Simulation summary

MS-B86bl run on InZrN2 (#227) (remark: doubtful: it includes the strain energy of another functional's geometry) finished: ΔE relative to the P4/mmm configuration = 57.06 meV atom⁻¹